First-principles data

Crystal & System & Theory & Remark & EA [eV] \\
\hline
SnPtS3Se & sheet, +6% uniaxial strain along a shortest lattice vector, other dimensions held & DFT-PBEsol & doubtful & 5.1 \\